{"compound": "gas-phase dissociative electron attachment e⁻ + Ru(allyl)Br(CO)2 → RuBr(CO)2 + allyl⁻", "method": "PBE0-D3(BJ)//ωB97X-D3(BJ)", "remark": "not checked against measurements", "thermodynamic threshold energy at 0 K [eV]": 1.83}
{"compound": "gaseous MoOClI", "system": "name: chloroiodooxomolybdenum", "method": "B2GP-PLYP-D3(BJ)//ωB97X-D3(BJ)", "remark": "not checked against measurements", "vertical IE [eV]": 9.07, "adiabatic ionization energy [eV]": 8.62, "electron affinity E(optimized neutral) − E(optimized anion) [eV]": 2.16}